Simulation summary

Compound  Symmetry  Case  Method  Remark  Result
zinc-blende indium arsenide  F-43m  sulfur incorporated on the arsenic sublattice  DD-RSH-CAM  a further charge may be stable; this method missed its lab check  highest thermodynamically stable charge state 1 e; minimum stable charge state 0.00 e
L12 LaPb3  -  r2SCAN structure  LAK  -  ballistic conductance per unit area across the (001) plane 0.713 ×10¹⁵ S/m²; ballistic conductance per unit area across the (110) plane 0.700 ×10¹⁵ S/m²; ballistic conductance per unit area across the (111) plane 0.695 ×10¹⁵ S/m²
BH2F adsorbed on Ir(211)  -  -  RPBE//rev-vdW-DF2  the same calculation in rev-vdW-DF2 missed its lab check; a bond is so stretched that an adsorbate may be little more than its pieces; some starts fell apart, so it may be short-lived  adsorption energy ΔE_ads (exothermic negative) -0.75 eV; formation energy w.r.t. BH3(g) + HF(g) + H2(g) -2.07 eV
HF/H3PO4-induced Si–O scission in SiF3-OSiH3 (a cluster mimicking SiO2) in aqueous medium  -  3 further explicit waters, etchant at 1 mol/L, its parts already together, associative path  r²SCAN-D4/SMD//B3LYP-D4  this method missed its lab check  G(TS4) − G(separated reactants) for Si–O cleavage with H transfer at 25 °C 22.7 kJ mol⁻¹; relative Gibbs energy of the post-reaction complex (25 °C, separated reactants as zero) 10.5 kJ mol⁻¹
bare hexagonal La2O3(0001)  -  N atom (in C2H6N; bonded to 2 C, and to 2 La of the surface) of the adsorbed product of the step SiMe3(NMe2) → SiMe3* + NMe2*, coverage 0.83 per nm²  PBEsol ΔSCF on r²SCAN+rVV10 geometries  its lab check passed, but had no case like this; the product may have lower forms; a little less sure, as it converged slowly  E_B(N 1s) (adsorbate-free surface E_vac = 0, calibrated to one experimental line) 401.81 eV
cyclo[C(C(CH)(CH3))CHCHC(CH2)CHCH]* → cyclo[C(C(C)(CH3))CHCHC(CH2)CHCH]* + H* on Ru(0001)  -  -  RPBE//rev-vdW-DF2  -  E_a from the adsorbed reactant 0.23 eV
C  Fd-3m  recoiling C atom, bonded to 4 C, 184-atom cell at 0 K, kicked along [-0.04 -0.73 1], 35° from pointing at a bonded neighbour, on a line that passes 0.4 Å from the C atom 2.5 Å ahead  r²SCAN molecular dynamics  -  highest kinetic energy reached by any atom except the primary knock-on atom after a recoil of 35.7 eV 4.8 eV; highest kinetic energy reached by any atom except the primary knock-on atom after a recoil of 42.8 eV 5.6 eV; highest kinetic energy reached by any atom except the primary knock-on atom after a recoil of 51.4 eV 9.6 eV; highest kinetic energy reached by any atom except the primary knock-on atom after a recoil of 56.3 eV 11.7 eV; highest kinetic energy reached by any atom except the primary knock-on atom after a recoil of 61.6 eV 14.3 eV
bare m-HfO2(-111) surface  -  reaction Hf* + Hacac(g) → Hf(acac)* + H* (on O) at a top Hf atom (originally bonded to 6 O), 1.31 nm² cell  r²SCAN+rVV10  not checked against measurements  reaction energy of ligand uptake -2.87 eV
Ga2O3 in the amorphous phase  -  metal with a share of the trapped electrons at an O vacancy holding one H (charge -1; with two electrons trapped on metals)  HSE06 ΔSCF on r²SCAN geometries  not checked against measurements; a learned potential made the glass; without the cell's charged background, about 0.2 eV higher per unit of positive charge; some sites include a lasting rearrangement of the glass; most sites are probably less stable than at charge +1  Ga 2p core-level shift (CLS) averaged over 22 Ga sites and referenced to the mean Ga binding energy in the defect-free film -0.43 eV; Ga 2p XPS binding-energy shift from the element's average in the defect-free film (lowest of 22 sites occupied by Ga) -1.44 eV; highest gallium 2p binding-energy shift among the 22 sites occupied by gallium, with that element's mean in the defect-free film taken as zero -0.02 eV
monoclinic ZrO2  P21/c  N on O's site next to a vacancy of O, charge 0, spin 1/2, on the O site with 4 Zr at a mean 2.21 Å and the O site with 3 Zr at a mean 2.09 Å, about C1 symmetry, nucleus: Zr with 5 O at 2.06 to 2.29 Å and 1 N at 2.09 Å, 3.48 Å from the atom with the most spin  PBEsol on HSE06 geometries  not checked against measurements; the sign means little, as η is near 1  ⁹¹Zr nuclear quadrupole coupling constant (NQCC) 43.1 MHz
NiAl (nickel monoaluminide)  Pm-3m  titanium incorporated on the nickel sublattice  optB86b-vdW on r²SCAN geometries  not checked against measurements  dissolution energy of Ti with elemental bulk Ti and Ni as reference states 1.88 eV
InGaZnO4 in the amorphous phase  -  In atom (bonded to 5 O; 2.78 Å from the defect) at interstitial H (charge -1; as a hydroxyl; nearest metals Ga at 2.3 Å, In at 2.8 Å, In at 2.9 Å, In at 3.2 Å and In at 3.3 Å)  HSE06 on r²SCAN geometries  such values missed their lab check, which had only other elements; a learned potential made the glass; it may ionize in a larger cell; metals trap two of the electrons, and in HSE06 such forms are almost never as stable as charge +1; the sign means little, as η is near 1  quadrupole coupling constant C_Q of ¹¹⁵In 297 MHz
gas-phase reaction MoCl2(OH)3 → MoCl(OH)3 + Cl  -  -  a collision-limit estimate on ωB97M(2)//PBE0-D3(BJ)  not checked against measurements  log10 of an upper bound on the high-pressure rate constant in s⁻¹ at 200 °C -12.8; log10 of an upper bound on the high-pressure rate constant in s⁻¹ at 300 °C -7.7; log10 of an upper bound on the high-pressure rate constant in s⁻¹ at 400 °C -4.1
3C-SiC  F-43m  vanadium (V, which isn't a vacancy) on C's site  G₀W₀@r²SCAN + r²SCAN relaxation energies  less sure for a partly filled d or f shell; an unsure finite-size correction; not converged with the cell's size; not checked against measurements  (+3/+2) thermodynamic transition level above the valence band edge 0.82 eV
Si(111):H with one H per top Si  -  etch step (*Si)SiHF2 → *SiF + SiHF(g) (SiHF leaving), 1.15 nm² cell  r²SCAN+rVV10  the saddle covers only part of the step; the saddle may be that of another motion  zero-point correction to the activation barrier -0.07 eV
neutral Ni atom interacting with a neutral Pt atom in vacuum  -  lowest electronic state found, relative to the separate atoms  scalar-relativistic MP2  not checked against measurements; lacks spin-orbit coupling, which matters here; less sure, as one determinant describes the pair poorly  interaction energy at a separation of 1.8 Å 0.682 eV; interaction energy at a separation of 2 Å -1.705 eV
Σ13 (320)[001] symmetric tilt grain boundary in L12 Al3Sc  -  -  r²SCAN + Landauer transport  this method missed its lab check on pure metals' clean boundaries; a lower structure may exist  areal resistance 2.37 fΩ m²; mean electron reflection probability 57.6 %; Landauer G/A 0.2432 ×10¹⁵ S/m²
(101) surface of α-cristobalite SiO2 with a single-silanol density of 4.9 nm⁻²  -  C atom (in C16H41N4Nb; bonded to 2 H, N and C; C-N 1.50 Å, C-C 1.51 Å) of reacted Nb(NtBu)(NEt2)3 (turned into C16H41N4Nb (with H2 from the slab, on O)), coverage 0.61 per nm²  r²SCAN+rVV10  other products may be lower  shortest C–H bond length 1.08 angstrom; largest bonded C–H distance 1.09 angstrom; vertical position with respect to the top non-H surface atom prior to adsorption 1.2 angstrom
formation of H2O and GeF(GeH3)3 from HF and Ge(OH)(GeH3)3 in aqueous solution  -  undissociated molecules at 1 mol/L in pure water, no explicit solvent  PBE0-D3(BJ)/SMD//B3LYP-D4  checked against only a few measurements; the continuum hydrates HF too weakly  free-energy change ΔG from reactants to products at 25 °C -30.2 kJ mol⁻¹
wurtzite Ga0.75Sc0.25N doped with 16.7% B on the cation sites  -  stress-free, one quasi-random Ga28Sc12B8N48 cell  GGA-PBEsol  the same calculation in r2SCAN+rVV10 missed its lab check  ε_∞ perpendicular to c 6.39; ion-clamped dielectric constant parallel to c 6.57
bixbyite In2O3  Ia-3  vacancy of O, charge +1, spin 1/2, about C1 symmetry, nucleus: In with 5 O at 2.08 to 2.19 Å, with the most spin  DD-PBE0 on HSE06 geometries  probably depends on the cell's size  indium-115 quadrupole coupling constant eQV_zz/h -184 MHz; local spin population from Voronoi analysis 0.116 electrons
GeSi3  P-4m2  Gd on Si's site, an ordered alloy, on the 2g site with 2 Si + 2 Ge neighbours at a mean 2.38 Å, with chemical potentials relative to the elements of 0 eV for Gd and 0 eV for Si  r²SCAN with HSE06 band edges  not converged with the cell's size; the guest's 4f shell is frozen; not checked against measurements  ΔE_f(q = +1) with the Fermi energy at the VBM 1.81 eV; ΔE_f(q = 0) with the Fermi energy at the VBM 2.10 eV; ΔE_f(q = -1) with the Fermi energy at the VBM 2.65 eV; defect formation enthalpy with the Fermi energy at midgap 2.10 eV
amorphous TiO2 with 4.1 OH per nm²  -  reaction O-H* + Mo(PhEt)2 → O-Mo(PhEt)(PhEt·H)* (Mo(PhEt)2 = bis(ethylbenzene)molybdenum), 1.46 nm² cell  optB88-vdW//r²SCAN+rVV10  not checked against measurements; a structure isn't fully relaxed; one patch of a glass that a learned potential made  E(adsorbed products) − E(separated reactants) -1.71 eV
TiO2:Si (rutile, 4 Si_Ti in 8 f.u.)  -  one quasi-random cell, stress-free, space group Cm  HSE06 on r²SCAN+rVV10 geometries  not checked against measurements  calculated VBM–CBM gap 3.29 eV
amorphous In-Ga-Zn oxide (In:Ga:Zn = 1:3:6)  -  O atom (neighbours Ga at 1.84 Å (which has 4 O), Ga at 1.90 Å (4 O), Zn at 2.12 Å (4 O)), defect-free, quenched sample 2  HSE06 ΔSCF on r²SCAN geometries  not checked against measurements; a learned potential made the glass  O 1s XPS binding energy shift vs. the mean over O atoms in the defect-free film 0.40 eV
unsupported (-111) nanosheet comprising 5 cationic layers of m-Hf0.5Zr0.5O2 (P21/c)  -  Hf and Zr in alternate planes, with 1 × (O replaced by 2 F) on each face per 44 Å² cell  r²SCAN+rVV10  not checked against measurements; the k-mesh can miss a band edge  ionization energy of the surface with the higher vacuum level 7.47 eV; E_vac − E_VBM at the surface with the lower E_vac 7.39 eV; χ (face with higher E_vac) 3.06 eV; E_EA on the low-vacuum-level side of the slab 2.98 eV; calculated VBM–CBM gap (counting any surface states) 4.41 eV
non-crystalline Si3N4 with 4.3 surface NH2 and 4.3 surface NH per square nanometer  -  MoO2Br2 adsorbed on a full inhibitor layer of acetylacetone (enol) (bound by Hacac + NH2* → C5H7O2* + NH3; 3.4 per nm²), less one molecule per cell,, 1.16 nm² cell, gas at 10 Pa  transition-state theory on HSE06-D3(BJ)//r²SCAN+rVV10  not checked against measurements; one patch of a glass that a learned potential made; the slab has a lower form; with estimated vibrations  log10 of the fractional coverage of physisorbed or chemisorbed intact molecules in equilibrium with the gas at 400 °C, not counting reactions -6.1
process InBr(g) + e⁻ → In⁺(g) + Br(g) + 2e⁻  -  -  r²SCAN-D4//ωB97X-D3(BJ)  not checked against measurements  thermochemical threshold at 0 K 9.85 eV
SiH3SiH2SiH2* → SiH3SiH2* + SiH2* on Si-terminated IrSi(011) (b < a < c)  -  -  r²SCAN+rVV10//rev-vdW-DF2  not checked against measurements; an adsorbate has partly split  reaction energy for separately adsorbed reactants and products -1.41 eV
cleavage of adsorbed CH2NH into adsorbed CH2N and one H adatom on the Si-terminated (021) face of TiSi2 in the C49 structure (lattice constants ordered a < c < b)  -  -  harmonic transition-state theory on optB88-vdW//rev-vdW-DF2  the same calculation in rev-vdW-DF2 missed its lab check on barriers  log10 of the reverse reaction rate per site in s⁻¹ at unit coverages and 300 °C 2.8; log₁₀ of the surface reaction probability per collision from the gas phase at 300 °C 0.0
(CH3)3CNH adsorbed on Mo(321)  -  -  rev-vdW-DF2  this method missed its lab check  formation energy w.r.t. CH4(g) + NH3(g) + H2(g) 0.61 eV
W(110) (clean surface)  -  reaction HfCp(NMe2)3 → C11H22HfN3* + H* (by C-H scission; HfCp(NMe2)3 = (cyclopentadienyl)tris(dimethylamido)hafnium) at a full inhibitor layer of 1,3-dimethylimidazol-2-ylidene (bound by IMe → C5H7N2* + ½ H2; 3.4 per nm²), 1.48 nm² cell, gas at 10 Pa  transition-state theory on r²SCAN+rVV10  not checked against measurements; a product has no bond to the surface, and might desorb; an unconfirmed saddle; with estimated vibrations  lg(k_rev/s⁻¹), T = 250 °C 3.2